According to DFT (r2SCAN), Ge4O3Se5 (space group P2) has a bulk elastic modulus of 25 GPa.